Computed values

At the rev-vdW-DF2 level, the reaction Ru(dmpd)* + O* → Ru* + CH3C(CH2)CHC(CH3)CH2O* on Ru(0001) (dmpd: 2,4-dimethylpentadienyl) (remark: this method puts whole depositions too far uphill) shows a ΔE_rxn (species adsorbed separately) of 0.80 eV.

At the r2SCAN+rVV10//rev-vdW-DF2 level, the decomposition of surface-bound BHF to surface-bound BF and hydrogen adatom on Mo(321) (remark: not checked against measurements) shows a ΔE_rxn (species adsorbed separately) of -0.39 eV.